Calculated properties

r²SCAN on HSE06 geometries predicts that an As–C defect pair (As_Si–C_i) in 4H-silicon carbide (4H polytype, charge 0, spin 1/2, on the hexagonal site of Si, about Cs symmetry, nucleus: C with 4 Si at 1.85 to 1.91 Å, 2.64 Å from the atom with the most spin, mean of 2 alike) (remark: in a test radical the isotropic part was over 25% off the all-electron value) has an A_iso(¹³C) of 26.1 MHz and a ¹³C anisotropic hyperfine parameter b (A∥ = a + 2b) of 2.94 MHz.